First-principles data

## Cl-for-Al substitution at the Σ9 (221)[1-10] STGB of CsCl-type NiAl, one segregated atom for every 0.74 nm² of boundary
RPBE results
remark: not checked against measurements
lowest segregation energy, referenced to a substitutional site in bulk NiAl (negative values favour segregation): -1.50 eV